Calculated properties

With LAK ΔSCF on r²SCAN geometries, we obtain for a Zn atom (neighbours O at 1.93, 1.94, 1.94 and 2.05 Å; nearest metal Zn at 3.06 Å) in underdense amorphous InGaZnO4 of density 5.53 g/cm³ (pristine, quenched model 5) (remark: not checked against measurements; a learned potential made the glass) a core-level Zn 2p binding-energy shift (relative to its element's mean in the defect-free film) of -0.26 eV.